When a suspended (11-20)-oriented film, 0.61 nm in thickness, of Cu2Al3 (P-3m1, no. 164) (3 atomic layers thick, [0001] transport direction, T = 300 K) is calculated with RPBE on rescaled r2SCAN geometries (remark: not checked against measurements), the ballistic-limit G/W (chemical potential shift Δμ = -0.2 eV) is 4.17 G₀/nm, the ballistic-limit G/W (chemical potential shift Δμ = -0.1 eV) is 4.00 G₀/nm, the ballistic-limit G/W (chemical potential shift Δμ = +0.1 eV) is 4.78 G₀/nm and the ballistic-limit G/W (chemical potential shift Δμ = +0.2 eV) is 5.61 G₀/nm.
We ran rev-vdW-DF2//r2SCAN+rVV10 on the removal of one surface atom as Al(g) on initially bare Al(100), after adsorbing 0.8 Br per nm² (1.27 nm² cell) (remark: not checked against measurements; an upper bound) and found that its ΔE_removal at the most favorable site found, with any ligands drawn from the surface is 3.49 eV.
When a Na_{Al} center in alpha-alumina (R-3c, no. 167) (charge 0, spin 1, about C1 symmetry, nucleus: O with 4 Al at 1.87 to 2.04 Å, 2.17 Å from the atom with the most spin) is calculated with HSE, the integrated p spin density inside the atomic PAW sphere is 0.261 electrons.
When the reaction Co(CH2CHCH2)(CO)3* + H* → Co(CO)3* + CH3CHCH2* on Co(0001) is calculated with rev-vdW-DF2, the length of the breaking Co-C bond in the transition state is 2.26 angstrom, the transition-state C–H distance for the bond being formed is 1.52 angstrom, the imaginary frequency of the transition state (magnitude, rigid slab) is 973 cm^-1, the q_ads(TS), net Bader charge is -1.41 e and the change in forward activation energy on including zero-point energy is -0.06 eV.